DFT results

C14H6AgN7O3 (Cm, No. 8), hole-type charge carriers
functional: r2SCAN + SOC
Seebeck coefficient α for a doping density of 1e+18/cm³ at 600 K: 715 μV/K
Seebeck coefficient α for a doping density of 1e+19/cm³ at 600 K: 516 μV/K
Seebeck coefficient α for a doping density of 1e+20/cm³ at 600 K: 316 μV/K
Seebeck coefficient α for a doping density of 1e+21/cm³ at 600 K: 100 μV/K

TmRh3C (thulium rhodium carbide) (Pm-3m, No. 221), n-type carriers
functional: HSE06
Seebeck coefficient α for a doping density of 1e+18/cm³ at 600 K: -5 μV/K
Seebeck coefficient α for a doping density of 1e+19/cm³ at 600 K: -6 μV/K
Seebeck coefficient α for a doping density of 1e+20/cm³ at 600 K: -9 μV/K
Seebeck coefficient α for a doping density of 1e+21/cm³ at 600 K: -22 μV/K

Cs3O8Ta (I-42m, No. 121), hole-type charge carriers
functional: r2SCAN + SOC
remark: The holes are so heavy that they may hop rather than move in bands, which the calculation assumes
Seebeck coefficient α for a doping density of 1e+18/cm³ at 600 K: 824 μV/K
Seebeck coefficient α for a doping density of 1e+19/cm³ at 600 K: 626 μV/K
Seebeck coefficient α for a doping density of 1e+20/cm³ at 600 K: 427 μV/K
Seebeck coefficient α for a doping density of 1e+21/cm³ at 600 K: 229 μV/K

Mg2PtSi (magnesium platinum silicide) (P63/mmc, No. 194), hole-type charge carriers
functional: r2SCAN + SOC
remark: The undoped crystal's own electrons and holes change the coefficient by 10 μV/K or more up to 10²¹ per cm³ at 300 K, up to 10²¹ at 600 K and up to 10²¹ at 900 K, and the second set's often at heavier doping and lower temperature too. Those values hang on the overlap, and on giving electrons and holes the same relaxation time. HSE06 gives these bands no gap
Seebeck coefficient α for a doping density of 1e+18/cm³ at 600 K: 2 μV/K
Seebeck coefficient α for a doping density of 1e+19/cm³ at 600 K: 2 μV/K
Seebeck coefficient α for a doping density of 1e+20/cm³ at 600 K: 2 μV/K
Seebeck coefficient α for a doping density of 1e+21/cm³ at 600 K: 3 μV/K

GeNb2O6 (Cc, No. 9), hole-type charge carriers
functional: r2SCAN + SOC
Seebeck coefficient α for a doping density of 1e+18/cm³ at 600 K: 702 μV/K
Seebeck coefficient α for a doping density of 1e+19/cm³ at 600 K: 504 μV/K
Seebeck coefficient α for a doping density of 1e+20/cm³ at 600 K: 307 μV/K
Seebeck coefficient α for a doping density of 1e+21/cm³ at 600 K: 121 μV/K

MgCd3O4 (magnesium cadmium oxide) (P-43m, No. 215), n-type carriers
functional: HSE06 + SOC
Seebeck coefficient α for a doping density of 1e+18/cm³ at 600 K: -403 μV/K
Seebeck coefficient α for a doping density of 1e+19/cm³ at 600 K: -213 μV/K
Seebeck coefficient α for a doping density of 1e+20/cm³ at 600 K: -72 μV/K

YSc3O6 (yttrium scandium oxide) (P21/m, No. 11), hole-type charge carriers
functional: HSE06 + SOC
Seebeck coefficient α for a doping density of 1e+18/cm³ at 600 K: 642 μV/K
Seebeck coefficient α for a doping density of 1e+19/cm³ at 600 K: 444 μV/K
Seebeck coefficient α for a doping density of 1e+20/cm³ at 600 K: 248 μV/K
Seebeck coefficient α for a doping density of 1e+21/cm³ at 600 K: 70 μV/K

CaRu2P2 (calcium ruthenium phosphide) (I4/mmm, No. 139), n-type carriers
functional: r2SCAN + SOC
remark: The undoped crystal's own electrons and holes change the coefficient by 10 μV/K or more up to 10²¹ per cm³ at 300 K, up to 10²¹ at 600 K and up to 10²¹ at 900 K, and the second set's often at heavier doping and lower temperature too. Those values hang on the overlap, and on giving electrons and holes the same relaxation time. r2SCAN can close a real gap. HSE06 gives these bands no gap
Seebeck coefficient α for a doping density of 1e+18/cm³ at 600 K: -2 μV/K
Seebeck coefficient α for a doping density of 1e+19/cm³ at 600 K: -2 μV/K
Seebeck coefficient α for a doping density of 1e+20/cm³ at 600 K: -1 μV/K
Seebeck coefficient α for a doping density of 1e+21/cm³ at 600 K: -1 μV/K